Computed values

With RPBE//r²SCAN+rVV10, we obtain for the reaction BCl3(g) + H* → BCl2* + HCl(g) (exchange with a surface group; the two bonds swap partners) at a surface Si atom on H-passivated Si(001)-(2×1) (2.36 nm² supercell) (remark: not checked against measurements) a surface reaction barrier from the adsorbed reactant, E$_{act}$ of 1.75 eV, an apparent activation energy (TS relative to the separated reactants) of 1.95 eV, a barrier for the back reaction of the adsorbed products of 0.93 eV and an overall kinetic barrier for reaction and desorption (largest cumulative climb between any state and a later one) of 1.95 eV.
With HSE06-D3(BJ)//r²SCAN+rVV10, we obtain for the reaction HfCl4 → HfCl3* + Cl* on Al$_{2}$O$_{3}$ (amorphous, 7.2 surface F per nm²) (surface cell area 1.11 nm²) (remark: r2SCAN+rVV10 missed its lab check on barriers; an unconfirmed saddle; includes a rearrangement of the surface; one patch of a glass that a learned potential made; the slab has a lower form) an E$_{TS}$ − E$_{IS}$, with the adsorbed state as initial state (IS) of 0.24 eV.
Calculations on the etch step (*O)3Si(OCH3) + H2O(g) → (*O)2Si(OCH3)(OH) + *OH (H2O breaking the Si-O back bond) on α-cristobalite SiO2(101) with 4.9 single silanols per nm² (1.63 nm² cell) with HSE06-D3(BJ)//r²SCAN+rVV10 with a CCSD(T) cluster correction (remark: r2SCAN+rVV10 missed its lab check on barriers) yield an E(TS) − E(adsorbed reactants) of 1.98 eV, an E(TS) − E(separated reactants) of 1.32 eV and a backward activation energy E$_{a}$,b of 0.61 eV.
With HSE06-D3(BJ)//r²SCAN+rVV10 with a ωB97M-V cluster correction, we obtain for the reaction Si3H8(g) → Si2H5* + SiH3* (dissociative adsorption) at two bonded surface atoms (bare Ge and bare Ge) on otherwise hydrogen-covered germanium (110) surface (1.36 nm² supercell) (remark: r2SCAN+rVV10 missed its lab check on barriers) a surface reaction barrier from the adsorbed reactant, E$_{act}$ of 0.98 eV, an apparent activation energy (TS relative to the separated reactants) of 0.30 eV, a ΔE‡_rev of 2.52 eV and an effective energy barrier (largest climb from any state to any later state on the path) of 0.98 eV.